Calculated properties

neutral loss of SiCl3 on electron ionization of gaseous Co(SiCl3)(CO)2 (products: Co(CO)2⁺ + SiCl3 + 2 e⁻); B2GP-PLYP-D3(BJ)//ωB97X-D3(BJ) (remark: not checked against measurements; a ground state's spin is unsure); thermochemical threshold at 0 K: 9.08 eV
clean (110) surface of molybdenum, Mo(CO)6 adsorbed on a full inhibitor layer of benzenethiol (bound by PhSH → C6H5* + S* + ½ H2; 2.0 per nm²), 1.54 nm² surface unit cell; transition-state theory on rev-vdW-DF2//r²SCAN+rVV10 (remark: not checked against measurements; with estimated vibrations); common logarithm of k_des in s⁻¹ for the molecularly adsorbed species leaving intact at 150 °C: 12.9
A-lanthanum sesquioxide, nearest-neighbor Va_{O}–Va_{O} pair, charge -3, spin 3/2, on the O site with 4 La at a mean 2.39 Å and the O site with 4 La at a mean 2.39 Å, about C2h symmetry, nucleus: La with 7 O at 2.37 to 2.78 Å, 3.8 Å from the atom with the most spin, mean of 2 alike; HSE06 (remark: hardly checked against measurements for such a metal; the ground state is unsure; the orbital term is left out, and may be large; the isotropic part lacks core polarization); principal ¹³⁹La hyperfine coupling of smallest magnitude: -27.9 MHz; intermediate-magnitude principal value of the ¹³⁹La hyperfine tensor: -28.0 MHz; eigenvalue of the ¹³⁹La hyperfine interaction tensor with the largest absolute value: -36.1 MHz
the reaction Ti(CH3)CpCl2* → TiCpCl2* + CH3* on Al-terminated γ-TiAl(110); r²SCAN+rVV10//rev-vdW-DF2 (remark: this method puts whole depositions too far uphill; the energy of spin polarization is rev-vdW-DF2's; the slab's lower magnetic state isn't used); reaction energy E_rxn, non-interacting separate adsorbates: -0.53 eV
Al3Y (space group P63/mmc), Y on Al's site paired with one Al vacancy; r²SCAN + transition-state theory with r²SCAN vibrations (remark: this method missed its lab check on diffusion in compounds); log10 of the defect diffusivity in the basal plane in cm²/s at 300 °C: -22.9
solid Zr(C8H16NO)4 (C8H16NO has SMILES CC(C)N=C([O-])C(C)(C)C), molecular crystal, space group Cc, 2 formula units per primitive cell; rev-vdW-DF2 (remark: this method missed its lab check on differences between like compounds); zero-point energy change on sublimation: -3.1 kJ/mol
cyclo[C(CC)CCHCHCH] adsorbed on Al/Co-terminated CoAl(110); rev-vdW-DF2; net Bader charge of the adsorbate: -1.88 e; adsorption-induced work function shift Δφ for a surface area of 0.91 nm² per adsorbate: -0.25 eV; wavenumber of the stiffest harmonic adsorbate mode: 3131 cm-1
InGaZnO4 (space group P2/m), Ag on Ga's site, Ga and Zn ordered in rows, charge +1, spin 1/2, about Cs symmetry, nucleus: In with 6 O at 2.13 to 2.23 Å, 4.86 Å from the atom with the most spin, mean of 2 alike; r²SCAN on HSE06 geometries; site spin magnetisation (Voronoi-cell integration): 0.000 electrons
Mo-site Zr in free-standing 2H-MoS2 single layer; HSE06 (remark: the spin is unsure; may be a broken-symmetry spin state; such sites, shapes and spins missed their lab check); spin magnetic moment per supercell, charge state +1: 1 Bohr magnetons; spin magnetic moment per supercell, charge state 0: 0.0 Bohr magnetons
product complex (PC) of MoOF4(g) + Si(CH3)(OSiH3)3(g) → MoO(CH3)F3(g) + SiF(OSiH3)3(g), singlet; second reactant: a molecular model of a methyl; surface modeled: a low-k organosilicate; r²SCAN-D4//ωB97X-D3(BJ) (remark: not checked against measurements); enthalpy minus the summed enthalpies of the isolated reactants, all at 298 K: -52.7 kJ/mol
gas-phase reaction BH2OH → BH2O + H; r²SCAN-D4//PBE0-D3(BJ) (remark: not checked against measurements); reaction enthalpy at 298 K: 387.6 kJ/mol
monoclinic (P21/c) HfO2, clamped to the polar phase's (101) plane at +3% biaxial strain, in its own lowest orientation; LDA (remark: not checked against measurements); smallest of the three pseudocubic lattice parameters: 4.944 Å; bpc (apc ≤ bpc ≤ cpc): 5.063 Å; length of the longest pseudocubic cell edge: 5.127 Å
gaseous Mo(NtBu)Cl2, name: (tert-butylimido)dichloromolybdenum; r²SCAN-D4//ωB97X-D3(BJ) (remark: not checked against measurements; a ground state's spin is unsure); adiabatic electron affinity: 1.36 eV; VDE (anion): 1.38 eV
XeF2 adsorbate on the (110) face of chlorinated rutile TiO2, 2.6 terminal Cl/nm² and 2.6 bridging Cl/nm², associative (non-dissociative) adsorption at 0.87 nm⁻²; r²SCAN+rVV10 (remark: at best metastable, as a reacted form is lower in r2SCAN+rVV10); deformation energy of the surface: 0.21 eV; adsorbate deformation energy: 0.12 eV; interaction energy (E_int) of the distorted fragments, adsorbate and surface: -1.42 eV; nonlocal correlation contribution to the adsorption energy (dispersion): -0.30 eV; ΔZPE of adsorption: 0.02 eV; maximum adsorbate vibrational wavenumber (harmonic approximation): 572 cm-1
the reaction Rh(CH2CHCH2)(CH2CCH2)* → Rh(CH2CHCH2)* + CH2CCH2* on Si-terminated MnP-type RhSi(011) (axes b < a < c); harmonic transition-state theory on r²SCAN+rVV10//rev-vdW-DF2 (remark: the same calculation in rev-vdW-DF2 missed its lab check on barriers); lg(k_fwd/s⁻¹) at 200 °C: 3.6; lg(k_fwd/s⁻¹) at 300 °C: 5.3; lg(k_fwd/s⁻¹) at 400 °C: 6.4; log10 of the reverse rate coefficient in s⁻¹ per surface site at 300 °C, for unit coverages of the reacting species: 5.0
amorphous SiO2 with 2.1 OSiMe3 and 2.1 OH per nm², F atom (in F5Mo; bonded to Mo; one of 5 alike) of reacted MoF6 (split into CH3F5Mo (with CH3 from the slab, with no bond to the surface) and F (on Si)), coverage 0.69 × 10¹⁴ cm⁻²; r²SCAN on r²SCAN+rVV10 geometries (remark: one small patch, and a learned potential made the glass; the surface is metastable, as it has a lower form; other products may be lower; less sure, as electrons probably drifted into a level that the hole pulls down); Bader charge of F with the core hole (hole charge included): 0.06 e; change in adsorbate Bader electron population from the ground state to the core-hole state (overestimates electron transfer): 0.28
gas-phase dissociative ionization e⁻ + Zr(OMe)3(SMe) → Zr(OMe)2(SMe)⁺ + OCH3 + 2 e⁻; B2GP-PLYP-D3(BJ)//ωB97X-D3(BJ) (remark: not checked against measurements); thermochemical threshold at 0 K: 10.95 eV
non-crystalline In–Ga–Zn oxide with [In]:[Ga]:[Zn] = 1:2:1, Ga atom (neighbours O at 1.83, 1.85 and 1.89 Å; H at 1.60 Å; nearest metal Ga at 3.17 Å; 1.6 Å from the defect) at an O vacancy holding one H (charge 0; as H on metal; the missing O was bonded to 1 In, 2 Ga and 1 Zn; nearest metals Ga at 1.7 Å, In at 1.8 Å, Ga at 2.1 Å, Zn at 2.6 Å and Zn at 3.6 Å); HSE06 on r²SCAN geometries (remark: not checked against measurements; a learned potential made the glass; this method's Ga and In couplings were 30 to 70% too small in two measured radicals; the isotropic part lacks core polarization; this form is never the stable one in HSE06); ⁶⁹Ga isotropic HFC constant: 489 MHz; smallest-magnitude ⁶⁹Ga A-tensor principal value: 463 MHz; ⁶⁹Ga hyperfine coupling Ayy (intermediate-magnitude principal value): 463 MHz; principal value of A(⁶⁹Ga) with the largest magnitude: 541 MHz
transition state for gas-phase ligand exchange between SiHCl3 and SiH2I2 to give SiCl3I and SiH3I, singlet PES; ωB97X-D3(BJ); Si-H distance (forming bond): 1.63 Å; Mayer's bond order for the nascent silicon-hydrogen bond: 0.43
RuO(C6H6)(ads) → Ru(C6H6)(ads) + O(ads) on the Ru(10-11) surface; RPBE//rev-vdW-DF2 (remark: close to its periodic image, so may depend on the cell's size); forward activation barrier from the adsorbed reactant: 0.31 eV
the gas-phase reaction [CH3][N]1[SiH]2[N]([CH3])[C]12[CH3] → [CH3][N]1[SiH]2[N][C]12[CH3] + CH3; a collision-limit estimate on ωB97M-V//PBE0-D3(BJ) with Lindemann falloff (remark: not checked against measurements); log10 of the upper limit to the rate constant in s⁻¹ at 300 °C in 100 Pa of N2: -7.6
non-crystalline In–Ga–Zn oxide with [In]:[Ga]:[Zn] = 1:3:2, In atom (bonded to 5 O; to 6 O without the defect; 2.76 Å from the defect) at interstitial H (charge -1; as H on metal; nearest metals Zn at 1.9 Å, In at 1.9 Å, Ga at 2.6 Å, In at 2.8 Å and Zn at 2.8 Å); r2SCAN (remark: such values missed their lab check, which had only other elements; a learned potential made the glass; usually not the lowest form at this charge; includes a lasting rearrangement of the glass); ¹¹⁵In quadrupole coupling C_Q (eQV_zz/h): 182 MHz; asymmetry ηQ of the quadrupole coupling tensor: 0.16
fluorinated β-Ga2O3(010), with 2.9 terminal F and 8.7 bridging F per nm², surface O atom (bonded to 4 Ga; 2.9 Å below the surface's top heavy atom; one of 4 alike); r²SCAN+rVV10 (remark: the surface is metastable, as it has a lower form); d_min(O–Ga): 1.83 Å; largest bonded O–Ga distance: 2.15 Å
4H-carborundum (space group P6_3mc), diffusion of the Ge_{Si}-Va_{Si} complex, path: the lowest for long-range travel within one plane, charge -2; PBEsol (remark: a rival form or path lies close; the pair may not be bound; the supercell may bias an open shell's anisotropy; not checked against measurements); lowest principal value of the elastic dipole difference, saddle point minus orientation-averaged ground state (positive = expansive): -15.3 eV; middle eigenvalue of ΔP = P_saddle − ⟨P_ground state⟩, with ⟨ ⟩ the average over orientations (positive for lattice expansion): -1.6 eV; maximum eigenvalue of the elastic dipole difference P_saddle − ⟨Pgs⟩, with ⟨ ⟩ the average over orientations (positive = expansive): 11.2 eV